{"compound": "orthorhombic BaLaAgS3", "space_group": "No. 63", "method": "r²SCAN+rVV10 shifted to the HSE06 gap", "onset of direct absorption at 1 per μm [eV]": 3.18, "computed onset above band gap [eV]": 0.51, "onset of direct absorption at 10 per μm [eV]": 3.88, "direct absorption at 589 nm [per μm]": 0.00, "efficiency of an ideal solar cell 0.5 μm thick by direct absorption [%]": 2.8}
{"compound": "monoclinic K(NH3)2Br", "space_group": "No. 15", "method": "r²SCAN+rVV10 shifted to the HSE06 gap", "onset of direct absorption at 1 per μm [eV]": 5.42, "computed onset above band gap [eV]": 0.06, "onset of direct absorption at 10 per μm [eV]": 6.18, "direct absorption at 589 nm [per μm]": 0.00, "efficiency of an ideal solar cell 0.5 μm thick by direct absorption [%]": 0.0}
{"compound": "BaAl2Ti2O8", "space_group": "P-3", "method": "r²SCAN shifted to the HSE06 gap", "onset of direct absorption at 1 per μm [eV]": 6.63, "computed onset above band gap [eV]": 0.07, "onset of direct absorption at 10 per μm [eV]": 6.72, "direct absorption at 589 nm [per μm]": 0.00, "efficiency of an ideal solar cell 0.5 μm thick by direct absorption [%]": 0.0}
{"compound": "hexagonal K6InTe4Cl", "space_group": "No. 186", "method": "r²SCAN+rVV10 shifted to the HSE06 gap", "onset of direct absorption at 1 per μm [eV]": 2.98, "computed onset above band gap [eV]": 0.08, "onset of direct absorption at 10 per μm [eV]": 3.44, "direct absorption at 589 nm [per μm]": 0.00, "efficiency of an ideal solar cell 0.5 μm thick by direct absorption [%]": 4.8}
{"compound": "monoclinic Na3Dy2HoS6", "space_group": "No. 12", "method": "r²SCAN shifted to the HSE06 gap", "remark": "4f levels left out", "onset of direct absorption at 1 per μm [eV]": 4.03, "computed onset above band gap [eV]": 0.83, "onset of direct absorption at 10 per μm [eV]": 4.09, "direct absorption at 589 nm [per μm]": 0.00, "efficiency of an ideal solar cell 0.5 μm thick by direct absorption [%]": 0.0}
{"compound": "orthorhombic SrMnOS", "space_group": "No. 36", "method": "r²SCAN shifted to the HSE06 gap", "onset of direct absorption at 1 per μm [eV]": 3.87, "computed onset above band gap [eV]": 0.22, "onset of direct absorption at 10 per μm [eV]": 4.12, "direct absorption at 589 nm [per μm]": 0.00, "efficiency of an ideal solar cell 0.5 μm thick by direct absorption [%]": 0.2}
{"compound": "YOF", "space_group": "Pbca", "method": "r²SCAN shifted to the HSE06 gap", "onset of direct absorption at 1 per μm [eV]": 6.97, "computed onset above band gap [eV]": 0.34, "onset of direct absorption at 10 per μm [eV]": 7.40, "direct absorption at 589 nm [per μm]": 0.00, "efficiency of an ideal solar cell 0.5 μm thick by direct absorption [%]": 0.0}
{"compound": "orthorhombic Ca2GaAlO5", "space_group": "No. 36", "method": "r²SCAN shifted to the HSE06 gap", "onset of direct absorption at 1 per μm [eV]": 5.47, "computed onset above band gap [eV]": 0.24, "onset of direct absorption at 10 per μm [eV]": 6.28, "direct absorption at 589 nm [per μm]": 0.00, "efficiency of an ideal solar cell 0.5 μm thick by direct absorption [%]": 0.0}